First-principles data

We ran r2SCAN+rVV10 on orthorhombic Si2Se (#63) (at 600 K) and found that its phonon frequency below which 50% of the heat is carried for a grain size of 100 nm is 108 cm^-1 and its phonon frequency below which 90% of the heat is carried for a grain size of 100 nm is 235 cm^-1.
We ran r2SCAN+rVV10 on InCrSe3 (Pnma) (at 600 K) and found that its phonon frequency below which 50% of the heat is carried for a grain size of 100 nm is 48 cm^-1 and its phonon frequency below which 90% of the heat is carried for a grain size of 100 nm is 90 cm^-1.
We ran r2SCAN on Pa6NpN12 (R-3) (at 600 K) and found that its phonon frequency below which 50% of the heat is carried for a grain size of 100 nm is 68 cm^-1 and its phonon frequency below which 90% of the heat is carried for a grain size of 100 nm is 183 cm^-1.
We ran r2SCAN+rVV10 on orthorhombic Ba2La2Se5 (#64) (at 600 K) and found that its phonon frequency below which 50% of the heat is carried for a grain size of 100 nm is 40 cm^-1 and its phonon frequency below which 90% of the heat is carried for a grain size of 100 nm is 114 cm^-1.
We ran r2SCAN on BeSnAsP (Cc) (at 300 K) and found that its phonon frequency below which 50% of the heat is carried for a grain size of 100 nm is 70 cm^-1 and its phonon frequency below which 90% of the heat is carried for a grain size of 100 nm is 187 cm^-1.
When Ag2CdGeS4 (Pmn21) (at 300 K) is calculated with r2SCAN, the phonon frequency below which 50% of the heat is carried for a grain size of 100 nm is 27 cm^-1 and the phonon frequency below which 90% of the heat is carried for a grain size of 100 nm is 95 cm^-1.
We ran r2SCAN+U on rhombohedral Cr2VMoO6 (#146) (at 300 K) and found that its phonon frequency below which 50% of the heat is carried for a grain size of 100 nm is 119 cm^-1 and its phonon frequency below which 90% of the heat is carried for a grain size of 100 nm is 270 cm^-1.
When tetragonal SrTe2 (#140) (at 300 K) is calculated with r2SCAN+rVV10, the phonon frequency below which 50% of the heat is carried for a grain size of 100 nm is 49 cm^-1 and the phonon frequency below which 90% of the heat is carried for a grain size of 100 nm is 90 cm^-1.
When orthorhombic LiSiON (#29) (at 600 K) is calculated with r2SCAN, the phonon frequency below which 50% of the heat is carried for a grain size of 100 nm is 145 cm^-1 and the phonon frequency below which 90% of the heat is carried for a grain size of 100 nm is 587 cm^-1.
We ran r2SCAN on orthorhombic cordierite Mg2Al4Si5O18 (at 300 K) and found that its phonon frequency below which 50% of the heat is carried for a grain size of 100 nm is 83 cm^-1 and its phonon frequency below which 90% of the heat is carried for a grain size of 100 nm is 267 cm^-1.
We ran r2SCAN+U on stibivanite-2M (VSb2O5) (at 300 K) and found that its phonon frequency below which 50% of the heat is carried for a grain size of 100 nm is 61 cm^-1 and its phonon frequency below which 90% of the heat is carried for a grain size of 100 nm is 333 cm^-1.
We ran r2SCAN+rVV10 on monoclinic MnAsSe4 (#12) (at 600 K) and found that its phonon frequency below which 50% of the heat is carried for a grain size of 100 nm is 65 cm^-1 and its phonon frequency below which 90% of the heat is carried for a grain size of 100 nm is 122 cm^-1.